Within r²SCAN with hybrid band edges, an amorphous Be0.9Si0.1O1.1/GaN stack (remark: a learned potential made the glass) is found to have a ΔE_v (barrier for holes) of 2.207 eV. the amorphous SiO2–Re3W interface was studied in r²SCAN with HSE06 band edges (remark: a learned potential made the glass; doubtful), where its p-type Schottky barrier equals 5.065 eV. Within r²SCAN with HSE06 band edges, the amorphous HfO2–crystalline HfRe interface, interfacial oxygen 2 nm⁻² (remark: a learned potential made the glass; doubtful) is found to have a p-type Schottky barrier of 4.15 eV. Within r²SCAN with HSE06 band edges, the amorphous Al2O3–W3Ga interface (remark: a learned potential made the glass; doubtful) is found to have a p-type Schottky barrier of 4.386 eV. Within r²SCAN with HSE06 band edges, the amorphous ZrO2–crystalline TaTiC2 interface, interfacial oxygen 2 nm⁻² (remark: a learned potential made the glass; doubtful) is found to have a p-type Schottky barrier of 2.757 eV. Within r²SCAN with hybrid band edges, an amorphous Ba0.9Sc0.1O1.05/4H-SiC stack (remark: a learned potential made the glass) is found to have a ΔE_v (barrier for holes) of 1.298 eV. Within r²SCAN with hybrid band edges, an amorphous Nd0.6Sc0.4O1.5/4H-SiC stack (remark: a learned potential made the glass; 4f levels left out) is found to have a ΔE_v (barrier for holes) of 2.093 eV. the amorphous ZrO2–CrTa interface was studied in r²SCAN with HSE06 band edges (remark: a learned potential made the glass; doubtful), where its p-type Schottky barrier equals 3.938 eV. the amorphous HfO2–crystalline HfTaC2 interface, interfacial oxygen 7 nm⁻² was studied in r²SCAN with HSE06 band edges (remark: a learned potential made the glass; doubtful), where its p-type Schottky barrier equals 4.181 eV. amorphous Ca0.8Ta0.2O1.3 on GaN was studied in r²SCAN with hybrid band edges (remark: a learned potential made the glass), where its ΔE_v (barrier for holes) equals 0.678 eV. Within r²SCAN with HSE06 band edges, the amorphous Al2O3–largely disordered Ag3Ru interface, interfacial oxygen 7 nm⁻² (remark: a learned potential made the glass; doubtful) is found to have a p-type Schottky barrier of 2.382 eV. monolayer PbI2 on Cd(10-10) was studied in r²SCAN+rVV10 with HSE06 band edges (remark: this method failed a lab check: a barrier's change between two contacts, against spectra), where its p-type Schottky barrier equals 2.768 eV.